DFT results

monoclinic SnGeTe₂ (space group Pm, No. 6), start: HSE06; G₀W₀@HSE06; smallest direct quasiparticle gap from G0W0 on top of HSE06 0.33 eV; difference between the lowest direct and fundamental band gaps (E_dir − Eg) from G₀W₀ on top of HSE06 0.00 eV
cubic InGa₃Sb₄ (space group P4̄3m, No. 215), start: HSE06; G₀W₀@HSE06; smallest direct quasiparticle gap from G0W0 on top of HSE06 0.59 eV; difference between the lowest direct and fundamental band gaps (E_dir − Eg) from G₀W₀ on top of HSE06 0.00 eV [lab value: Ga0.75In0.25Sb (alloy, F-43m): band gap 0.5 eV (polycrystal, 300 K, electrical and optical)]
β-silver metavanadate (space group Cm, No. 8), start: HSE06; G₀W₀@HSE06; smallest direct quasiparticle gap from G0W0 on top of HSE06 3.05 eV; difference between the lowest direct and fundamental band gaps (E_dir − Eg) from G₀W₀ on top of HSE06 0.02 eV